clean Si-Co-Si trilayer-terminated CoSi₂(111), Br atom (in Br3Ti; bonded to Ti, and to Si of the surface; one of 2 alike) of reacted TiBr4 (split into Br3Ti (on Co and Si) and Br (on Co and Si)), coverage 0.91 per nm²
functional: r2SCAN ΔSCF on r2SCAN+rVV10 geometries
remark: not checked against measurements; other products may be lower
Br 3d5/2 BE shift (after adding the work function of the surface without adsorbates, reference: Br attached to Ti in TiBr₄ vapor): -1.95 eV
Br 3d5/2 BE shift, initial-state part (adsorbate-free surface WF added, reference: Br bonded to Ti in gas-phase TiBr₄): 0.44 eV
Br 3d5/2 BE shift due to final-state effects, referenced to Br bound to Ti in TiBr₄ vapor (WF of the adsorbate-free surface added to the BE): -2.39 eV

pristine Rh(111), Br atom (bonded to Si) of intact adsorbed SiBr4, coverage 1.01 per nm²
functional: RPBE ΔSCF on r2SCAN+rVV10 geometries
remark: not checked against measurements; at best metastable, as a reacted form is lower; a charge-transfer final state, so the main line may lie higher
Br 3d5/2 BE shift (after adding the work function of the surface without adsorbates, reference: Br attached to Si in SiBr₄ vapor): -1.29 eV

(2×2)-O_hcp/Ru(0001) at θ_O = 0.25, Br atom (in Br3Ti; bonded to Ti, and to 3 Ru of the surface) of reacted TiBr4 (split into Br3Ti (on O and Ru) and Br (on Ru)), coverage 0.99 per nm²
functional: PBEsol ΔSCF on r2SCAN+rVV10 geometries
remark: not checked against measurements; other products may be lower
Br 3d5/2 BE shift (after adding the work function of the surface without adsorbates, reference: Br attached to Ti in TiBr₄ vapor): -1.24 eV